Crystal & Space group & Case & Method & Remark & Enthalpy of formation [eV per atom] & measured \\
\hline
Cs₂AuInBr₆ & I4/mmm, tetragonal & - & optB88-vdW & - & -1.4 & - \\
TaV2WCN3 & P3m1 & - & vdW-DF & doubtful: it includes the strain energy of another functional's geometry & -0.8 & - \\
AlB₃N₄ & P6̄m2, hexagonal & - & LDA & doubtful: it includes the strain energy of another functional's geometry & -0.9 & - \\
W2GeSi3 & I41md & - & LDA & - & -0.3 & - \\
In₅AlN₆ & P31m, trigonal & - & GGA-PBEsol & - & -0.2 & - \\
Pb₃S₂Se & P3̄m1, trigonal & - & GGA-PBEsol & - & -0.5 & - \\
PtCo2NiSi8 & C2/m & - & r²SCAN & - & -0.4 & - \\
LaFeAl2O6 & Fm-3m & - & GGA-PBE & not the ground state; doubtful: it includes the strain energy of another functional's geometry & -2.3 & - \\
MoReS₂Te₂ & P6̄m2, hexagonal & - & r2SCAN+D3(BJ) & - & -0.3 & - \\
CaAl₂ZrO₆ & P4/mmm, tetragonal & - & GGA-PBEsol & - & -3.0 & - \\
PbZnTe₂ & P4̄m2, tetragonal & - & GGA-PBEsol & - & -0.2 & - \\
Ga₃AlB₂N₆ & Cm, monoclinic & - & rev-vdW-DF2 & - & -0.6 & - \\
η-AuSn₄ & Ccce, orthorhombic & - & GGA-PBE & - & -0.1 & AuSn4 (phase not stated): formation enthalpy -9.25 kcal/mol (298.15 K) \\
stannite Cu₂HgGeS₄ & I4̄2m, tetragonal & - & GGA-PBEsol & - & -0.3 & - \\
NaLaZr₂O₆ & Pmma, orthorhombic & Pmma order with 67% unlike pairs & MACE-MPA-0 (machine-learned potential) & - & -3.3 & - \\
Au₄In₇Sn & P4̄3m, cubic & - & PW91 & - & -0.2 & - \\
DyBi₂O₄I & P4/mmm, tetragonal & - & SevenNet-l3i5 (machine-learned potential) & - & -2.0 & - \\
Sn₂PbP₂ & P4̄m2, tetragonal & - & GGA-PBE & - & 0.1 & - \\
Au₄PbSiP₄ & Amm2, orthorhombic & - & vdW-DF2 & - & 0.1 & - \\
Mg₂CdWSe₆ & Imm2, orthorhombic & - & TPSS & doubtful: it includes the strain energy of another functional's geometry & -0.5 & - \\
Ge3Si3N8 & R-3m & - & WC & doubtful: it includes the strain energy of another functional's geometry & -0.7 & - \\
BiAlO₃ & R3m, rhombohedral & - & GGA-PBEsol & doubtful: it includes the strain energy of another functional's geometry & -2.2 & - \\
ZrPtSe₄ & P2/m, monoclinic & - & r2SCAN+rVV10 & - & -0.9 & - \\
CdHgSSe & P3m1, trigonal & - & GGA-PBEsol & - & -0.4 & - \\
calcite-type VBO₃ & - & spins ferromagnetic & r²SCAN & doubtful: it includes the strain energy of another functional's geometry & -2.7 & - \\
ZrNiGe₂Si₂ & F222, orthorhombic & - & MACE-MPA-0 (machine-learned potential) & - & -0.2 & - \\
W₂VSi₆ & C2/m, monoclinic & - & LDA & doubtful: it includes the strain energy of another functional's geometry & -0.5 & - \\
DyNi₉Au₂ & P6₃/mmc, hexagonal & - & GGA-PBE & - & -0.1 & - \\
ordered Mg₀.₂₅Cd₀.₇₅ & Pm3̄m, cubic & - & PET-MAD-S 1.6 (machine-learned potential) & - & -0.1 & Cd3Mg (P63/mmc): formation enthalpy -20.8 kJ/mol, or -0.0538 eV/atom (298 K) \\
ordered ZrSe₀.₇₅Te₁.₂₅ & Pm, monoclinic & - & rev-vdW-DF2 & - & -0.9 & - \\
W₂Ti₂SeTe₇ & P3m1, trigonal & - & rev-vdW-DF2 & - & -0.4 & - \\
CdCu₃O₄ & P3m1, trigonal & - & r2SCAN+D3(BJ)-ATM & doubtful & -0.6 & - \\